Calculated properties

formula, symmetry, functional, result
HfNb2C3, No. 164, r2SCAN, volumetric mass density 9.52 g/cm³; decomposition energy (negative if stable) -3 meV atom⁻¹; atomization energy per atom 7.81 eV atom⁻¹; Fermi-level density of states 0.26 per eV per atom
AcNi2, No. 191, r2SCAN, volumetric mass density 9.25 g/cm³; decomposition energy (negative if stable) -11 meV atom⁻¹; atomization energy per atom 4.49 eV atom⁻¹; Fermi-level density of states 0.37 per eV per atom
Mg3SeS2, No. 164, r2SCAN+rVV10, volumetric mass density 3.26 g/cm³; decomposition energy (negative if stable) 12 meV atom⁻¹; atomization energy per atom 3.99 eV atom⁻¹
L11 PdPt, R-3m, r2SCAN, volumetric mass density 16.60 g/cm³; decomposition energy (negative if stable) -4 meV atom⁻¹; atomization energy per atom 4.91 eV atom⁻¹; Fermi-level density of states 1.77 per eV per atom
Y2Au, No. 62, r2SCAN, volumetric mass density 7.85 g/cm³; decomposition energy (negative if stable) -47 meV atom⁻¹; atomization energy per atom 4.60 eV atom⁻¹; Fermi-level density of states 0.84 per eV per atom
Ba9Ca17SnO27, No. 156, r2SCAN0, volumetric mass density 4.74 g/cm³; decomposition energy (negative if stable) 129 meV atom⁻¹
brownmillerite Sr2ScGaO5, -, r2SCAN, volumetric mass density 4.82 g/cm³; decomposition energy (negative if stable) -29 meV atom⁻¹; atomization energy per atom 5.82 eV atom⁻¹
La2NiRh, No. 38, r2SCAN, volumetric mass density 7.83 g/cm³; decomposition energy (negative if stable) 9 meV atom⁻¹; Fermi-level density of states 0.58 per eV per atom
CeAgAs2, No. 129, r2SCAN, volumetric mass density 7.72 g/cm³; atomization energy per atom 4.03 eV atom⁻¹
Sr3TlN, No. 12, r2SCAN, volumetric mass density 5.11 g/cm³; decomposition energy (negative if stable) 4 meV atom⁻¹; atomization energy per atom 3.07 eV atom⁻¹; Fermi-level density of states 0.26 per eV per atom
Mo2RuB2, Pnnm, r2SCAN, volumetric mass density 9.48 g/cm³; decomposition energy (negative if stable) 15 meV atom⁻¹; atomization energy per atom 6.38 eV atom⁻¹; Fermi-level density of states 0.64 per eV per atom
Li5Pd3, No. 65, r2SCAN, volumetric mass density 5.45 g/cm³; decomposition energy (negative if stable) 20 meV atom⁻¹; atomization energy per atom 2.87 eV atom⁻¹; Fermi-level density of states 0.22 per eV per atom